First-principles data

r²SCAN run on one hydrogen atom introduced into the amorphous Ni₅₀Zr₅₀ structure, single cell, highest saddle point on the lowest-barrier percolation path, Zr neighbors at 1.93, 1.96 and 1.97 Å (remark: a learned potential made the glass) finished: partial charge on hydrogen from Bader analysis = -0.69 e, approximate V̄_H per atom = 2.6 Å3, greatest distance moved by a host atom (one of the nickel atoms) = 0.26 Å